Calculated properties

ordered Hf₀.₅Ti₀.₅Se₁.₂₅S₀.₇₅ (P1, #1) by optB88-vdW (remark: doubtful: it includes the strain energy of another functional's geometry) → energy of mixing from HfTiS4 and HfTiSe4 in the C2/c structure 3.583 meV/atom